amorphous form of InGaZnO$_4$, O atom (bonded to 2 In and 1 Ga; to 1 In and 2 Ga without the defect; 2.09 Å from the defect) at an O vacancy (charge +2; the missing O was bonded to 1 In and 2 Ga; nearest metals In at 2.1 Å, Ga at 2.6 Å, Ga at 2.7 Å, Ga at 2.8 Å and Zn at 3.0 Å)
functional: LAK on r2SCAN geometries
remark: such values missed their lab check; a learned potential made the glass; includes a lasting rearrangement of the glass
quadrupole coupling C_Q of ¹⁷O: 5.35 MHz